With HSE06, we obtain for P42/nmc-phase HfO$_2$ whose cation sites are 6.25% Ca and whose O sites are 3.12% vacant, the vacancies compensating the dopant (fully relaxed, single Hf$_{30}$Ca$_2$O$_{62}$ SQS) (remark: not checked against measurements; the tetragonal cell is distorted, and is tetragonal only on average) a shortest edge of the pseudocubic cell of 5.100 Å, a middle edge of the pseudocubic cell of 5.103 Å and a longest edge of the pseudocubic cell of 5.148 Å.
With r2SCAN-D4//ωB97X-D3(BJ), we obtain for the ionizing collision of an electron with a free SiOCl$_2$ molecule producing SiOCl + Cl⁺ + 2e (remark: not checked against measurements) a thermochemical threshold energy at 0 K of 17.26 eV.
With r2SCAN+rVV10, we obtain for GaMe adsorbed on hydroxylated α-Al2O3(0001), with 15.3 bridging OH per nm² (associative (non-dissociative) adsorption at 0.73 nm⁻²) (remark: not checked against measurements) an adsorption energy (negative if bound) of -0.92 eV.
With RPBE, we obtain for W on Al's site in theta-CuAl2 (space group I4/mcm) (remark: not checked against measurements) a lowest principal value of the elastic dipole (positive if it expands the crystal) of -4.1 eV, a middle principal value of the elastic dipole (positive if it expands the crystal) of -2.0 eV and a highest principal value of the elastic dipole (positive if it expands the crystal) of -0.6 eV.
Calculations on the reaction Ni(Cp)* + H* → Ni* + CpH* on Al/Ni-terminated NiAl(110) with optB88-vdW//rev-vdW-DF2 (remark: the same calculation in rev-vdW-DF2 missed its lab check; the saddle is only one stage's, and another may be higher; DFT didn't follow the whole path) yield an activation barrier from the separately adsorbed reactants of 2.55 eV.
Calculations on the reaction of gaseous WCl$_5$ with 9/2 SiH$_3$N(CH$_3$)$_2$(g) to give solid WSi$_2$, 9/2 HN(CH$_3$)$_2$(g), 5/2 SiCl$_2$(g) and 9/2 H$_2$(g) with optB88-vdW//rev-vdW-DF2 (remark: this method missed its lab check, putting depositions too far uphill) yield an electronic reaction energy of 0.87 eV, a reaction free energy with each gas at 1 bar (200 °C) of -2.63 eV, a reaction free energy with each gas at 1 bar (300 °C) of -3.35 eV and a reaction free energy with each gas at 1 bar (400 °C) of -4.07 eV.
With optB88-vdW//rev-vdW-DF2, we obtain for the reaction CH* → C* + H* on Si/Ti-terminated C54-TiSi2(131) (axes a < b < c) (remark: not checked against measurements; the surface itself rearranges) a reaction energy (each species adsorbed separately) of 0.70 eV.
Calculations on an O atom (bonded to 2 In, 1 Ga and 1 Zn at 1.88 to 2.29 Å) in a-InGaZnO$_4$ at a low density of 5.24 g/cm³ (undefected host, quenched structure no. 2) with r2SCAN with semicore states (remark: such values missed their lab check; a learned potential made the glass; the sign means little, as η is near 1) yield a quadrupole coupling C_Q of ¹⁷O of -2.80 MHz.